Calculated properties

monoclinic tungsten trioxide (space group P2<sub>1</sub>/c), substitutional germanium impurity at the tungsten site (site 2 of 2), 1 in every 8 substituted by LDA -> total spin magnetic moment of the cell 2.001 Bohr magnetons, maximum atom-resolved spin moment 0.510 Bohr magnetons
LiO<sub>6</sub>ScTi<sub>2</sub> (space group Pmc2<sub>1</sub>), substitutional lead impurity at the lithium site, 1 in every 4 substituted by PBEsol -> total spin magnetic moment of the cell 1 Bohr magnetons, maximum atom-resolved spin moment 0.109 Bohr magnetons
MgNi2O4 (space group I41/amd), Ga substituting for Mg, 1 in 4 by LDA -> total spin magnetic moment of the cell 9 Bohr magnetons, maximum atom-resolved spin moment 0.872 Bohr magnetons
chalcopyrite cadmium silicon phosphide, substitutional vanadium impurity at the cadmium site, 1 in every 10 substituted by PBEsol+SOC -> total spin magnetic moment of the cell 2.999 Bohr magnetons, maximum atom-resolved spin moment 2.268 Bohr magnetons, maximum absolute local orbital moment 0.114 Bohr magnetons
chalcopyrite silver indium sulfide (space group I-42d), substitutional niobium impurity at the indium site, 1 in every 10 substituted by optB88-vdW (remark: doubtful: the moment doesn't fit the electron count, so bands are partly filled on this k-mesh) -> total spin magnetic moment of the cell 1.896 Bohr magnetons, maximum atom-resolved spin moment 1.088 Bohr magnetons
ReSTe (space group I-4m2), substitutional cobalt impurity at the rhenium site, 1 in every 8 substituted by mTASK (remark: doubtful: the moment doesn't fit the electron count, so bands are partly filled on this k-mesh) -> total spin magnetic moment of the cell 1.333 Bohr magnetons, maximum atom-resolved spin moment 1.829 Bohr magnetons
CaGa<sub>2</sub>O<sub>4</sub> (calcium gallate) (space group Fd-3m), neutral vacant gallium site, 28-atom simulation cell by r2SCAN+D3(BJ) -> total spin magnetic moment of the cell 3 Bohr magnetons, maximum atom-resolved spin moment 0.486 Bohr magnetons
AgIn<sub>5</sub>S<sub>4</sub>Se<sub>4</sub> (space group P-42m), substitutional nitrogen impurity at the selenium site, 1 in every 8 substituted by vdW-DF2 -> total spin magnetic moment of the cell 0.966 Bohr magnetons, maximum atom-resolved spin moment 0.431 Bohr magnetons
Cl<sub>9</sub>Cs<sub>5</sub>Nb<sub>2</sub>S<sub>4</sub> (space group Immm), substitutional tungsten impurity at the niobium site, 1 in every 4 substituted by MN15 -> total spin magnetic moment of the cell 1 Bohr magnetons, maximum atom-resolved spin moment 0.443 Bohr magnetons
Hf2ZrNi4Sb4 (space group I-42m), Co substituting for Ni, 1 in 16 by MS1 -> total spin magnetic moment of the cell 1 Bohr magnetons, maximum atom-resolved spin moment 1.023 Bohr magnetons
BiF<sub>5</sub>Ni (space group C2/c), substitutional oxygen impurity at the fluorine site (site 1 of 3), 1 in every 20 substituted by PBEsol (remark: not the ground state) -> total spin magnetic moment of the cell 9 Bohr magnetons, maximum atom-resolved spin moment 1.797 Bohr magnetons
Br<sub>2</sub>Cl<sub>2</sub>Mn (space group P-1), neutral vacant chlorine site, 30-atom simulation cell by r2SCAN+rVV10 -> total spin magnetic moment of the cell 19 Bohr magnetons, maximum atom-resolved spin moment 3.802 Bohr magnetons
Ca<sub>2</sub>O<sub>3</sub>V (space group Immm), substitutional chlorine impurity at the oxygen site (site 1 of 2), 1 in every 24 substituted by SOGGA -> total spin magnetic moment of the cell 0.998 Bohr magnetons, maximum atom-resolved spin moment 2.775 Bohr magnetons
MgMoN2 (space group P63/mmc), Ca substituting for Mo, 1 in 8 by r2SCAN (remark: doubtful: the moment doesn't fit the electron count, so bands are partly filled on this k-mesh) -> total spin magnetic moment of the cell 2.125 Bohr magnetons, maximum atom-resolved spin moment 0.365 Bohr magnetons
ordered Mg<sub>0.375</sub>Zn<sub>0.625</sub>O (space group R3m), neutral vacant zinc site (site 4 of 5), 48-atom simulation cell by PBEsol (remark: doubtful: the moment doesn't fit the electron count, so bands are partly filled on this k-mesh) -> total spin magnetic moment of the cell 1.75 Bohr magnetons, maximum atom-resolved spin moment 0.324 Bohr magnetons
Ba<sub>3</sub>Nb<sub>2</sub>O<sub>9</sub>Sr (space group P-3m1), substitutional rhenium impurity at the niobium site, 16.7% Re doping by AM05 -> total spin magnetic moment of the cell 1.999 Bohr magnetons, maximum atom-resolved spin moment 1.290 Bohr magnetons
Al<sub>4</sub>B<sub>3</sub>GaP<sub>8</sub> (space group Cm), neutral vacant aluminum site (site 3 of 3), 32-atom simulation cell by LDA (remark: doubtful: the cell, or its vacuum, may be too small for this result) -> total spin magnetic moment of the cell 0.324 Bohr magnetons, maximum atom-resolved spin moment 0.069 Bohr magnetons
FeLa<sub>2</sub>NaO<sub>6</sub> (space group R-3), substitutional cobalt impurity at the iron site, 1 in every 4 substituted by r2SCAN -> total spin magnetic moment of the cell 11 Bohr magnetons, maximum atom-resolved spin moment 2.487 Bohr magnetons
CdCl<sub>6</sub>SbTl (space group P312), neutral vacant chlorine site, 27-atom simulation cell by r2SCAN -> total spin magnetic moment of the cell 0.999 Bohr magnetons, maximum atom-resolved spin moment 0.369 Bohr magnetons
ordered Ga<sub>0.6</sub>Al<sub>0.4</sub>As<sub>0.8</sub>Sb<sub>0.2</sub> (space group Cm), neutral vacant aluminum site (site 1 of 2), 30-atom simulation cell by r2SCAN (remark: doubtful: the moment doesn't fit the electron count, so bands are partly filled on this k-mesh) -> total spin magnetic moment of the cell 1.239 Bohr magnetons, maximum atom-resolved spin moment 0.261 Bohr magnetons
In<sub>3</sub>Mg<sub>2</sub>S<sub>8</sub>Ti (space group R-3m), neutral vacant sulfur site (next to 3 In and 1 Mg), 28-atom simulation cell by vdW-DF2 -> total spin magnetic moment of the cell 1.999 Bohr magnetons, maximum atom-resolved spin moment 0.742 Bohr magnetons
Sr3V2O8 (space group R-3m), Sn substituting for V, 12.5% Sn by TASK -> total spin magnetic moment of the cell 1 Bohr magnetons
Mn<sub>3</sub>Te<sub>8</sub>V, neutral vanadium on the manganese site in a sheet, 36-atom simulation cell by r2SCAN+rVV10 (remark: doubtful: the moment doesn't fit the electron count, so bands are partly filled on this k-mesh) -> total spin magnetic moment of the cell 29.8 Bohr magnetons, maximum atom-resolved spin moment 3.645 Bohr magnetons
HIOSr (space group C2/m), substitutional lanthanum impurity at the strontium site, 1 in every 8 substituted by r2SCAN -> total spin magnetic moment of the cell 1 Bohr magnetons, maximum atom-resolved spin moment 0.291 Bohr magnetons